Calculated properties

compound, symmetry, case, theory, remark, result
AlGaO₆Zn₃, "R3m, #160", "substitutional magnesium impurity at the gallium site, site fraction 1/4", DFT (PBEsol), doubtful, total spin moment per cell 0.253 μB; maximum local spin moment 0.042 μB
GeHfO₈Sn₂, "Immm, #71", "neutral tin vacancy defect, 24 atoms/cell", AM05, -, total spin moment per cell 3.999 μB; maximum local spin moment 0.864 μB
GaInSb₂, "P3m1, #156", "neutral antimony-on-indium antisite defect, 36 atoms/cell", PBE+D3, doubtful, total spin moment per cell 0.241 μB; maximum local spin moment 0.059 μB
Al₂Se₃, "R3, #146", "substitutional antimony impurity at the selenium site (site 2 of 4), site fraction 1/24", TPSS, -, total spin moment per cell 1 μB; maximum local spin moment 0.073 μB
GeMg₂N₄Si, "I4̄, #82", "neutral silicon vacancy defect, 40 atoms/cell", DFT-LDA, -, total spin moment per cell 4 μB; maximum local spin moment 0.284 μB
Ge3Si3N8, P-6, "In substituting for Si, 1 in 6", revPBE+D3(BJ), doubtful, total spin moment per cell 0.000 μB; maximum local spin moment 0.000 μB
rhombohedral perovskite CoLaO₃, -, "substitutional iron impurity at the cobalt site, site fraction 1/8", DFT (PBEsol), -, total spin moment per cell 10.2 μB; maximum local spin moment 2.939 μB
O₃SiZn, "C2/m, #12", "neutral zinc vacancy defect, 30 atoms/cell", DFT (PBE), "doubtful: the moment doesn't fit the electron count, so bands are partly filled on this k-mesh", total spin moment per cell 1.8 μB; maximum local spin moment 0.235 μB
Ca₂Mn₃O₈, "C2/m, #12", "substitutional antimony impurity at the manganese site (site 2 of 2), site fraction 1/6", DFT (PBEsol), -, total spin moment per cell 14 μB; maximum local spin moment 2.362 μB
BiSbSeTe₂, -, "neutral bismuth vacancy defect (next to 4 Se and 2 Te) in a sheet, 20 atoms/cell", DFT (PBE), "doubtful: the moment doesn't fit the electron count, so bands are partly filled on this k-mesh", total spin moment per cell 0.521 μB; maximum local spin moment 0.045 μB
wurtzite GaN, "P6₃mc, #186", "substitutional zinc impurity at the gallium site, dopant: Zn, 25%", RPBE, doubtful, total spin moment per cell 0.269 μB; maximum local spin moment 0.203 μB
K₂S₂Se, "Cc, #9", "substitutional phosphorus impurity at the selenium site, site fraction 1/6", DFT-LDA, -, total spin moment per cell 1 μB; maximum local spin moment 0.445 μB
BaCaO₆Ti₂, "Amm2, #38", "neutral oxygen vacancy defect (3-fold site), 30 atoms/cell", r2SCAN meta-GGA, "doubtful: the moment doesn't fit the electron count, so bands are partly filled on this k-mesh", total spin moment per cell 1.782 μB; maximum local spin moment 0.327 μB
OSn, "Pmn2₁, #31", "substitutional chlorine impurity at the oxygen site, site fraction 1/16", revPBE+D3, "doubtful: the moment doesn't fit the electron count, so bands are partly filled on this k-mesh", total spin moment per cell 0.556 μB; maximum local spin moment 0.183 μB
CoFeLi₂O₄, "R3̄m, #166", "substitutional cadmium impurity at the lithium site, site fraction 1/8", r2SCAN meta-GGA, -, total spin moment per cell 15 μB; maximum local spin moment 3.748 μB
MgO₂Zn, "Cm, #8", "substitutional lithium impurity at the magnesium site, biaxial ε∥ = -2% on (101̄0), 25% Li", DFT-LDA, doubtful, total spin moment per cell 0.000 μB; maximum local spin moment 0.000 μB
GeMg₂O₆Si, "R3, #146", "neutral magnesium vacancy defect (site 1 of 2), 40 atoms/cell", PBE+D3(BJ), -, total spin moment per cell 2 μB; maximum local spin moment 0.246 μB
As₃Ga₄P, "I4̄2m, #121", "neutral phosphorus vacancy defect, 32 atoms/cell", PBE+D3, doubtful, total spin moment per cell 0.000 μB; maximum local spin moment 0.000 μB
BaO₆SrTi₂, "Cm, #8", "neutral titanium vacancy defect (site 2 of 2), 30 atoms/cell", revPBE, -, total spin moment per cell 4 μB; maximum local spin moment 0.688 μB
AlCuRu, "F4̄3m, #216", "substitutional zinc impurity at the aluminum site, site fraction 1/8", DFT (PBE), doubtful, total spin moment per cell 0.011 μB; maximum local spin moment 0.001 μB
GaInS₂, -, "neutral gallium vacancy defect in a sheet, 36 atoms/cell", r2SCAN meta-GGA, "doubtful: the moment doesn't fit the electron count, so bands are partly filled on this k-mesh", total spin moment per cell 0.557 μB; maximum local spin moment 0.031 μB
Ge₂HfO₈Zr, "I4̄, #82", "substitutional bismuth impurity at the germanium site (site 2 of 2), site fraction 1/4", DFT (PBE), -, total spin moment per cell 0.957 μB; maximum local spin moment 0.145 μB
MoO₃-II, -, "substitutional hydrogen impurity at the oxygen site (site 2 of 3), site fraction 1/24", r2SCAN meta-GGA, "doubtful: the moment doesn't fit the electron count, so bands are partly filled on this k-mesh", total spin moment per cell 0.556 μB; maximum local spin moment 0.068 μB
H₃O₃Y, "P6₃, #173", "substitutional calcium impurity at the yttrium site, site fraction 1/4", DFT-LDA, doubtful, total spin moment per cell 0.178 μB; maximum local spin moment 0.011 μB
In3AlP2Sb2, R3m, "neutral Al vacancy, 32-atom cell", DFT (PBEsol), doubtful, total spin moment per cell 0.384 μB; maximum local spin moment 0.037 μB
SSeSn, "P3m1, #156", "substitutional bismuth impurity at the tin site (next to 6 S), site fraction 1/8", DFT-LDA, doubtful, total spin moment per cell 0.000 μB; maximum local spin moment 0.000 μB
beta-N₄Si₃, "P6₃/m, #176", "neutral silicon vacancy defect, 28 atoms/cell", DFT (PBE), "doubtful: the moment doesn't fit the electron count, so bands are partly filled on this k-mesh", total spin moment per cell 3.895 μB; maximum local spin moment 0.346 μB
SnSiO4, C2221, "Sb substituting for Sn, 1 in 4", r2SCAN meta-GGA, -, total spin moment per cell 1 μB; maximum local spin moment 0.203 μB
Li₂NbO₆Ta, "R3, #146", "neutral tantalum-on-lithium antisite defect (site 2 of 2), 40 atoms/cell", DFT (PBEsol), -, total spin moment per cell 2 μB
LaYH6O6, P-6, "neutral Li interstitial, 28-atom cell", rVV10, -, total spin moment per cell 0.974 μB; maximum local spin moment 0.050 μB
Al₃AsSb₂, "P4̄m2, #115", "neutral aluminum self-interstitial, 24 atoms/cell", DFT (PBE), doubtful, total spin moment per cell 0.145 μB; maximum local spin moment 0.006 μB
AlN₂Sc, "P4/mmm, #123", "neutral scandium vacancy defect, 32 atoms/cell", DFT (PBE), "doubtful: the moment doesn't fit the electron count, so bands are partly filled on this k-mesh", total spin moment per cell 0.526 μB; maximum local spin moment 0.091 μB